Calculated properties

Q: What does DFT-HSE06 give for SrPbSSe (P4/mmm)?
A: The formation enthalpy is -1.42 eV/atom.

Task: estimate the r2SCAN+rVV10 result for Mg2ScTaO6 (R3).
Answer: formation enthalpy -3.32 eV/atom

Q: What does vdW-DF-cx give for NbCo2Sn (Fm-3m)?
A: The formation enthalpy is -0.12 eV/atom.

Task: estimate the r2SCAN+D3(BJ)-ATM result for CuGaC4P4 (P-43m).
Answer: formation enthalpy 1.11 eV/atom

Q: What does DFT-HSE06 give for NiAuIn (Imma)?
A: The formation enthalpy is -0.15 eV/atom.

Q: What does r2SCAN+rVV10 give for Na2PdO2 (R-3m) (remark: doubtful: it includes the strain energy of another functional's geometry)?
A: The formation enthalpy is -0.79 eV/atom.

Q: What does WC give for LaHTeSe (Pm)?
A: The formation enthalpy is -1.03 eV/atom.

Q: What does DFT-r2SCAN give for LaTeF (P63/mmc)?
A: The formation enthalpy is -3.08 eV/atom.

Task: estimate the DFT (LDA) result for SnHf2SiO8 (Cmmm).
Answer: formation enthalpy -3.17 eV/atom

Task: estimate the DFT (LDA) result for SrPdF6 (R-3m) (remark: doubtful: it includes the strain energy of another functional's geometry).
Answer: formation enthalpy -2.58 eV/atom

Task: estimate the DFT (LDA) result for Ni2SnSb (P-6m2).
Answer: formation enthalpy -0.23 eV/atom

Task: estimate the DFT-PBEsol result for AgAlGeSe3S (P1).
Answer: formation enthalpy -0.47 eV/atom

Task: estimate the DFT (LDA) result for YTiInAl (P4mm) (remark: not the ground state).
Answer: formation enthalpy -0.31 eV/atom

Task: estimate the DFT-r2SCAN result for Rb2K2Au4SeS3 (Imm2).
Answer: formation enthalpy -0.88 eV/atom

Q: What does SevenNet-l3i5 (machine-learned potential) give for Li5H4F (C2/m)?
A: The formation enthalpy is -0.88 eV/atom.

Q: What does DFT (LDA) give for BaZnTiSe4 (P4/nbm)?
A: The formation enthalpy is -1.23 eV/atom.

Task: estimate the DFT-r2SCAN result for InGa2N3 (P3m1).
Answer: formation enthalpy -0.39 eV/atom

Task: estimate the MACE-MPA-0 (machine-learned potential) result for Mg3ZnO4 (Imm2).
Answer: formation enthalpy -2.47 eV/atom

Task: estimate the PET-OMat-S (machine-learned potential) result for Mn3MoRu2 (P4/mmm).
Answer: formation enthalpy 0.06 eV/atom

Task: estimate the DFT (LDA) result for Na2SrPbI6 (R3).
Answer: formation enthalpy -1.50 eV/atom

Task: estimate the PET-MAD-S 1.6 (machine-learned potential) result for KZn2AlS4 (I-42m).
Answer: formation enthalpy -1.13 eV/atom

Q: What does DFT-PBEsol give for HfScZn2 (Fm-3m)?
A: The formation enthalpy is -0.27 eV/atom.

Q: What does DFT-r2SCAN give for CoNi2Cu (P4/mmm)?
A: The formation enthalpy is 0.01 eV/atom.

Q: What does r2SCAN+D3(BJ) give for NaScBi2O6 (R3)?
A: The formation enthalpy is -1.94 eV/atom.